Simulation summary

Within r2SCAN+rVV10, MnGeF8 in C2/m is found to have a V/N of 11 Å³/atom.